Calculated properties

1. CuThNTe (space group P4/nmm): r2SCAN+D4 magnetic moment 0.0 μB/atom
2. Au2LuYb (space group Fm-3m): DFT (PBE) atomic volume 23 Å3/atom
3. PaB12 (space group Fm-3m): DFT (PBEsol) D_calc 5.77 g/cc, total DOS at the Fermi energy 0.28 per eV per atom
4. ScYLi2O4 (space group P2/c): DFT (r2SCAN) magnetic moment 0.0 μB/atom
5. LiZnN (space group P63/mmc): DFT (r2SCAN) D_calc 4.40 g/cc, energy relative to competing phases 181 meV atom⁻¹; vs observed: LiZnN (antifluorite type, F-43m): density 4.61 g/cm³
6. TiCrO3 (space group P-1): r2SCAN+U maximum atomic magnetic moment μ_max 2.44 Bohr magnetons, J_s 0.00 T, energy by which FM order is favored over the best competing order -14 meV per magnetic atom
7. Sn2Mo (space group P6_222): DFT (r2SCAN) atomic volume 21 Å3/atom
8. SrB2O3F2 (space group P63cm), wavelength: 1064: at 1064 nm, r2SCAN carried to HSE06's gap by Miller's rule maximum phase-matched effective nonlinear coefficient at 1064 nm 0.20 pm/V, d_eff²/n³ for phase-matched SHG at 1064 nm 0.01 pm²/V², d_powder(1064 nm) 0.58 pm/V, largest second-harmonic d coefficient for all-parallel polarisations at a fundamental wavelength of 1064 nm 1.43 pm/V
9. Mg2SiS4 (space group Fd-3m): DFT (r2SCAN) atomic volume 19 Å3/atom
10. U4K3O12 (space group R-3m): r2SCAN+U atomic volume 16 Å3/atom
11. ErNd2Li3Se2S4 (space group P-3m1): DFT (r2SCAN) atomic volume 22 Å3/atom
12. Cu4CaP2 (space group P4_2/mnm): DFT (r2SCAN) D_calc 5.96 g/cc, energy relative to competing phases -24 meV atom⁻¹, E_coh per atom 4.00 eV/atom, total DOS at the Fermi energy 0.17 per eV per atom
13. BeCO3·H2O (space group Cc): DD-r2SCANH calculated band-gap energy 10.6 eV
14. β-WB: DFT (r2SCAN) magnetic moment 0.0 μB/atom
15. Mn2BeCs2S4 (space group P4_2/nnm): r2SCAN+rVV10 calculated band-gap energy 2.4 eV
16. LiYPdPb (space group F-43m): DFT (PBE) magnetic moment 0.0 μB/atom
17. Fe3O2Br5 (space group Pmn2_1): r2SCAN+U+rVV10 atomic volume 25 Å3/atom
18. YbFe4Ge2 (space group P42/mnm): DFT (PBEsol) Hubbard-I f-to-conduction-band excitation energy 5.9 eV
19. Y2BaSe4 (space group C2/m): HSEsol magnetic moment 0.0 μB/atom
20. TiMnNaBr6 (space group P312), double counting: following, kelvin: 600: PBEsol+DMFT at 600 K, paramagnetic paramagnetic DFT+DMFT gap 0.8 eV, largest long-lived local moment along one axis in paramagnetic DMFT 4.8 Bohr magnetons, maximum DMFT instantaneous local moment √⟨m_z²⟩ 4.86 Bohr magnetons
21. LiBa3CoVO8 (space group P3m1), ion: Li, by: vacancy, directions: 1: a learned potential (on structures that it relaxed and DFT didn't) MLIP migration energy for vacancy-mediated Li diffusion along the most favorable pathway 2.91 eV
22. IrNiF7 (space group Imma): r2SCAN+U magnetic moment 0.0 μB/atom
23. OsSr2NaO6 (space group P2_1/c): DFT (r2SCAN) energy cost of O2 loss 2.94 eV per molecule, weight fraction released as O2 in the first step 2.9 %
24. La2O6S (space group I-42m): hybrid DFT (HSE06) calculated minimum direct band gap 6.78 eV; vs observed: La2O6S (monoclinic, C2/c): band gap 5.3 eV
25. MgBiO2I (space group P4mm): hybrid DFT (HSE06) calculated band-gap energy 2.8 eV
26. Ir2Fe3Ta5Sb5 (space group Imm2): DFT (PBE) maximum atomic magnetic moment μ_max 0.14 Bohr magnetons, J_s 0.02 T, magnitude of the spin polarisation of the Fermi-level density of states 8 %, energy by which FM order is favored over the best competing order 0.0 meV per magnetic atom
27. MgSr2BaSi2O8 (space group P-3m1): DFT (r2SCAN) E_f -3.3 eV/atom
28. Cs8Te3 (space group Pm-3m): DFT (PBE) atomic volume 69 Å3/atom
29. wurtz-stannite SnMnAg2S4: DFT (r2SCAN) atomic volume 24 Å3/atom
30. HgRbF4 (space group Cmmm): DFT (r2SCAN) maximum atomic magnetic moment μ_max 0.30 Bohr magnetons, J_s 0.00 T, energy by which FM order is favored over the best competing order -41 meV per magnetic atom
31. BaCs2Cl4 (space group I-42d): DFT (PBE) D_calc 3.60 g/cc, energy relative to competing phases 42 meV atom⁻¹, E_coh per atom 3.53 eV/atom; vs observed: BaCs2Cl4 (I-43d): density 3.75 g/cm³ (Eu-doped)
32. TlCsOF2 (space group C2/m): hybrid DFT (HSE06) calculated minimum direct band gap 4.36 eV, D_calc 5.31 g/cc